zinc-blende indium monophosphide (F-43m, #216) | vdW-DF3-opt2 | formation enthalpy: -0.20 eV atom⁻¹; vs measured: formation enthalpy = -88.7 kJ/mol (298 K)